{"formula": "amorphous InGaZnO4 of low density (4.75 g/cm³)", "case": "In atom (neighbours O at 2.09, 2.09, 2.13 and 2.13 Å; nearest metal Zn at 3.16 Å; 1.95 Å from the defect) at an O vacancy (charge +1; the missing O was bonded to 2 In and 1 Ga; nearest metals Ga at 1.7 Å, In at 2.0 Å, In at 2.3 Å, Ga at 3.3 Å and Zn at 3.8 Å)", "xc": "LAK on r2SCAN geometries", "remark": "a learned potential made the glass; this form is never the stable one in HSE06", "s contribution to the local spin moment in the PAW sphere [electrons]": 0.037, "p component of the local spin magnetization in the PAW sphere [electrons]": 0.031, "d-orbital spin population in the atom's PAW sphere [electrons]": 0.009}
{"formula": "the Ni vacancy on Si-terminated fluorite NiSi2(111)", "case": "ideal cut, lowest-energy termination", "xc": "RPBE", "remark": "the same calculation in r2SCAN missed its lab check on pure metals' adatoms; a lower path may exist; a lower form of the defect may exist; this ideal face wouldn't be stable in equilibrium", "Em [eV]": 1.54}
{"formula": "pair of neutral Se and Rh atoms in vacuum", "case": "spin-polarized (unrestricted), lowest state found", "xc": "scalar-relativistic r2SCAN", "spin-squared expectation value ⟨S²⟩ at 0.7 Å": 0.76, "spin-squared expectation value ⟨S²⟩ at 0.8 Å": 0.76, "spin-squared expectation value ⟨S²⟩ at 0.9 Å": 0.75, "spin-squared expectation value ⟨S²⟩ at 1 Å": 3.76, "spin-squared expectation value ⟨S²⟩ at 1.1 Å": 3.76, "spin-squared expectation value ⟨S²⟩ at 1.2 Å": 3.76}
{"formula": "layered hexagonal Al0.67Sc0.33N kept flat, O substituting on 12.5% of the anion sites, with vacancies on 4.17% of the cation sites compensating", "case": "zero stress, one Al30Sc16N42O6 special quasirandom structure (SQS)", "xc": "HSE06 on r2SCAN+rVV10 geometries", "remark": "this method missed its lab check", "computed band gap Eg (counting any defect levels) [eV]": 3.15}
{"formula": "gas-phase reaction Co(nacnac)2 → Co(nacnac) + nacnac", "case": "nacnac: N,N'-dimethyl-2,4-pentanediiminato", "xc": "a collision-limit estimate on PBE0-D3(BJ)", "remark": "not checked against measurements", "log10 of an upper bound on the high-pressure rate constant in s⁻¹ at 200 °C": -25.9, "log10 of an upper bound on the high-pressure rate constant in s⁻¹ at 300 °C": -17.6, "log10 of an upper bound on the high-pressure rate constant in s⁻¹ at 400 °C": -11.8}
{"formula": "N on O's site in a stack of monoclinic HfO2(010) between TiN(001) electrodes", "case": "10.0 Å from the electrode's outer plane at interface 1, in the monoclinic HfO2, at a site bonded to 3 Hf, 9.4×10¹³ per cm²", "xc": "DFT (r2SCAN)", "remark": "one site in one model; not checked against measurements", "formation energy at the Fermi energy of the electrode, using N2 and O2 molecules as chemical potential references [eV]": 3.20}
{"formula": "an O vacancy with added N near the interface of amorphous HfO2 on amorphous InGaZn4O7", "case": "0.6 Å into the amorphous InGaZn4O7 from interface 1", "xc": "HISS", "remark": "one site in one model; a nearby site is lower; a lower state of another sort isn't counted; includes a wider rearrangement of the stack; a lower structure may be missing; its depth differs with its charge; not checked against measurements", "reaction energy of passivation with N2 as the atomic reservoir, EF at midgap of amorphous InGaZn4O7 (negative if exothermic) [eV]": 2.73, "reaction energy for passivating the defect with NH3 and liberating 3/2 H2, Fermi level at the middle of the amorphous InGaZn4O7 band gap (exothermic negative) [eV]": 3.96}
{"formula": "V", "sg": "Im-3m", "case": "H_i diffusion, rate-limiting transition state for 3D diffusion, H adjacent to 5 V", "xc": "DFT (r2SCAN)", "remark": "run without spin, though r2SCAN would give the crystal moments", "ħω of H (softer of two modes perpendicular to the path, fixed host) [meV]": 143, "upper local-mode energy ħω_⊥ of hydrogen transverse to the path (frozen host) [meV]": 252}
{"formula": "cyclo-[C(C(C)(CH3))CCC(CH)CHCH] on Ru(0001)", "xc": "RPBE//rev-vdW-DF2", "remark": "the same calculation in rev-vdW-DF2 missed its lab check", "formation energy referenced to gas-phase CH4 and H2 [eV]": 13.22}
{"formula": "silicon (001)-2x1 passivated with hydrogen except at the sites involved", "case": "reaction Ga(C2H5)2* → GaH(C2H5)* + C2H4(g) (β-hydride elimination; the group's β H atom goes to the Ga atom that bore the alkyl) at the two atoms of one dimer (Si-Ga(C2H5)2 and Si-H), calculated in a cell of 2.36 square nanometers", "xc": "HSE06-D3(BJ)//r2SCAN+rVV10 with a ωB97M-V cluster correction", "remark": "not checked against measurements", "energy of the separated products relative to the initial state [eV]": 1.41}
{"formula": "reaction AlH2(acac)* → AlH(acac)* + H* on Al/Ni-terminated NiAl(110)", "case": "acac: acetylacetonate", "xc": "r2SCAN+rVV10//rev-vdW-DF2", "remark": "this method puts whole depositions too far uphill", "ΔE of reaction with adsorbates at infinite separation [eV]": -0.19}
{"formula": "dipolar dissociation (DD) channel e⁻ + GeCl2(CO) → Cl⁻ + [GeCl(CO)]⁺ + e⁻ (gas phase)", "xc": "PBE0-D3(BJ)//ωB97X-D3(BJ)", "remark": "not checked against measurements", "thermochemical reaction threshold ΔE(0 K) [eV]": 7.53}
{"formula": "β-phase Si3N4 (0001) surface with areal densities of 6.0 NH2/nm² and 6.0 NH/nm²", "case": "band of the Si-N stretch of NH2 bonded to Si (mixed with the motion of the slab's own bonds; 2 modes per cell) at the reacting site before the step N-H* + HfCp(NMe2)3 → N-Hf(C5H5)(NMe2)2* + HNMe2, cell covering 1.5 square nanometres", "xc": "rev-vdW-DF2", "remark": "such values missed their lab check in r2SCAN+rVV10", "intensity-weighted ⟨ν̃_harm⟩ [1/cm]": 810}
{"formula": "short-circuited Pd(001)/KNbO3(001)/Pd(001) capacitor with a tetragonal P4mm film", "case": "film: 16 cation layers, terminations: NbO2 (bottom) and KO (top), electrodes: fcc Pd strained to the film, model: abrupt single-domain, polarization: up, spontaneously reversed from down", "xc": "TASK on r2SCAN+rVV10 geometries", "remark": "not checked against measurements; carriers spilled into the film in r2SCAN+rVV10, so barriers and fields reflect a pinned band edge, not the interface", "out-of-plane electric field Ez inside the film (negative if antiparallel to P) [MV/cm]": 1.8}
{"formula": "amorphous In-Ga-Zn oxide (In:Ga:Zn = 1:3:6)", "case": "O atom (bonded to 1 In, 1 Ga and 1 Zn; 2.84 Å from the defect) at an O vacancy holding one H (charge -1; as H on metal; the missing O was bonded to 1 Ga and 2 Zn; nearest metals Ga at 1.5 Å, Zn at 1.7 Å, Zn at 1.8 Å, Zn at 2.7 Å and Ga at 3.3 Å)", "xc": "LAK on r2SCAN geometries", "remark": "such values missed their lab check; a learned potential made the glass; metals trap two of the electrons, and in HSE06 such forms are almost never as stable as charge +1", "C_Q(¹⁷O) [MHz]": 4.48}
{"formula": "SiF4 adsorption complex on an amorphous SiO2 surface carrying Si-CH3 groups (4.1 groups/nm²)", "case": "adsorbed without dissociation, 0.69/nm²", "xc": "rev-vdW-DF2//r2SCAN+rVV10", "remark": "not checked against measurements; one small patch, and a learned potential made the glass", "energy of adsorption, negative when adsorption is favorable [eV]": -0.32}